Simulation summary

## YGaTe3 in No. 40
r²SCAN+rVV10 results
remark: elastically unstable
C11: 64.4 GPa
C12: 10.9 GPa
C13: 13.4 GPa
C22: 21.2 GPa
C23: 5.2 GPa
C33: 52.7 GPa

## Zr2Co2Ge2C in No. 12
r²SCAN results
C46: -2.6 GPa

## Ga4SiO8 in No. 12
r²SCAN results
C46: -0.8 GPa

## LuIrGe in No. 62
r²SCAN results
C44: 89.6 GPa
C55: 82.6 GPa
C66: 80.8 GPa